At the r2SCAN level, Sc2Ru5SnB2 in P4/mbm shows a mean net atomic charge of Sc from Bader analysis of 1.61 e, a mean net atomic charge of Ru from Bader analysis of -0.59 e, a mean net atomic charge of Sn from Bader analysis of 0.34 e and a mean net atomic charge of B from Bader analysis of -0.31 e. According to r2SCAN, LaCu2As2O4Te2 in C2/m has a Re(ε) at 633 nm of 13 and an ε2 at 633 nm of 12. According to r2SCAN, RbSbTeO6 in P312 has a heat of formation of -1.49 eV atom⁻¹. At the r2SCAN level, ZnGa15 in P-6m2 shows a product of resistivity and electron mean free path along the least favourable axis of 8.83 ×10⁻¹⁶ Ω m². At the r²SCAN+rVV10 shifted to the HSE06 gap level, RbAuNpSe3 in Cmcm shows an index of refraction along a at a wavelength of 589 nm of 2.74, a nb(589 nm) of 2.57 and an index of refraction along c at a wavelength of 589 nm of 3.42. According to r²SCAN shifted to the HSE06 gap, AgPt2S3 in P-3m1 has an index of refraction at 589 nm for light polarized perpendicular to the c-axis of 3.34 and an index of refraction along c at a wavelength of 589 nm of 3.67. At the r2SCAN level, Pa2CoC2 in I4/mmm shows a density of electronic states at εF of 0.51 per eV per atom. According to r2SCAN, BaMgPtGe2 in I-4m2 has a heat of formation of -0.66 eV atom⁻¹. According to r2SCAN, La6Ir3Sn in P21/m has a product of resistivity and electron mean free path along the least favourable axis of 56.0 ×10⁻¹⁶ Ω m². According to HSE06, MoSeBr in F-43m has a calculated smallest direct gap of 1.69 eV and a bandgap calculated with spin–orbit coupling (SOC) of 1.62 eV. According to r²SCAN+U, K3FeO3 in C2/m has a first-order pressure coefficient of the electronic gap of 33.5 meV/GPa, a calculated dE_g/d ln V of -1.41 eV, a calculated volume deformation potential of the minimum direct band gap of -1.41 eV, a d ln μ/d ln V of the magnetic moment μ of 0.04 and a bulk modulus of 42.2 GPa. According to r2SCAN, BaLa2Ir in R-3m has a first-neighbor distance r(La–Ir) of 2.88 angstrom and a closest Ba–Ba contact distance of 4.29 angstrom. At the r2SCAN level, Ba2LaIr3O12 in R-3m shows an Ir-projected spin moment magnitude from a calculation with spin-orbit coupling of 0.63 μ_B. At the r2SCAN level, NiRh2Zn in P4/mmm shows a Re(ε) at 633 nm of -13 and an ε2 at 633 nm of 20. At the r2SCAN level, ordered Cs0.75K0.25Pb in Cmcm shows a calculated electronic band gap of 0.60 eV. According to r2SCAN, Ta6Mo2Os in C2/m has a reflectance (λ = 450 nm) of 56 %, a reflectance (λ = 550 nm) of 55 %, a reflectance (λ = 633 nm) of 57 % and a reflectance (λ = 650 nm) of 57 %. According to r²SCAN+U, bismuth nickel manganese oxide in C2/c has an average atomic basin volume of bismuth from Bader analysis of 17.0 Å^3, an average atomic basin volume of nickel from Bader analysis of 8.7 Å^3, an average atomic basin volume of manganese from Bader analysis of 6.7 Å^3 and an average atomic basin volume of oxygen from Bader analysis of 11.4 Å^3. At the r²SCAN+rVV10 level, Ag2FeSnSe4 in Pmn21 shows an elastic shear modulus of 12.8 GPa, an elastic modulus of 35.7 GPa, a Poisson's ratio ν of 0.39, a mass per unit volume of 5.67 g/cm^3, a bulk modulus of 53.0 GPa and a universal anisotropy index A^U of 0.61. According to r2SCAN, Cu2MoO5 in C2/m has a spacing between the uppermost valence band and the next one of like spin of 0.03 eV. At the HSE06 level, NaIn3Cr2Cl9 in C2/m shows a max. abs. magnetic moment per Cr atom (within atomic spheres) of 3.11 μ_B. At the r2SCAN level, TiRh5Ga2 in I4/mmm (remark: metallic, and in good metals electrons carry most of the heat) shows a K/μ of 2.15, a P-wave velocity VP of 5.94 km/s, a speed of sound (transverse waves) of 3.19 km/s, an average acoustic velocity of 3.56 km/s, a characteristic Debye temperature Θ of 442 K and a minimal lattice thermal conductivity (k_min) of 1.2 W/mK. According to r2SCAN, Y3Zn4Si4 in Immm has a heat of formation of -0.60 eV atom⁻¹. At the r2SCAN level, Rb2Zn3S4 in Ibam shows a hole effective mass along the a axis of 1.7 m_0, a m*h,b of 2.0 m_0 and a mh* along c of 4.3 m_0. At the r2SCAN level, BiGaSeO6 in P-31c shows a main component Vzz of the EFG tensor at Bi of -12.0 ×10²¹ V/m², an EFG asymmetry parameter η at the Bi site of 0.00, a magnitude of the Bi quadrupole coupling constant of 123 MHz, a Bi NQR frequency ν_NQR (highest line) of 20.5 MHz, a main component Vzz of the EFG tensor at Ga of 2.98 ×10²¹ V/m² and an EFG asymmetry parameter η at the Ga site of 0.00. According to r2SCAN, Ta2ZnAl3 in P63/mmc has an interband ε2 averaged over 800–2500 nm of 32. According to r²SCAN+rVV10 shifted to the HSE06 gap, C8H15ClN2O in P-1 has a long-wavelength refractive index of 1.64, a high-frequency relative permittivity of 2.70, a refractive index at a wavelength of 589 nm of 1.66, an optical anisotropy Δn in the long-wavelength limit of 0.139, a birefringence at 589 nm of 0.151 and a Vd of 44. According to r2SCAN, Ti3C2P in P63/mmc has an imaginary part of the dielectric constant due to interband transitions at 3 eV of 14 and an imaginary part of the dielectric constant due to interband transitions at 5 eV of 11. At the r2SCAN level, SrMg3Au in P21/m shows a compression modulus of 37 GPa. According to r2SCAN, the 193Ir Mössbauer spectrum of Y2VIr4Si3 in P-4m2 has a mean isomer shift δ with respect to metallic iridium of 0.88 mm/s. At the r2SCAN level, K3TmSb2O6 in P-3m1 shows an effective mass of electrons of 0.76 m_0. According to r2SCAN, Nb3Sb(PO4)6 in R3 has a first-neighbor distance r(P–O) of 1.49 angstrom, a first-neighbor distance r(Nb–O) of 1.94 angstrom and a first-neighbor distance r(Sb–O) of 2.19 angstrom. At the r²SCAN+U level, Mg2MnO3 in P-3m1 shows a first-neighbor distance r(Mg–O) of 2.11 angstrom and a first-neighbor distance r(Mn–O) of 2.21 angstrom.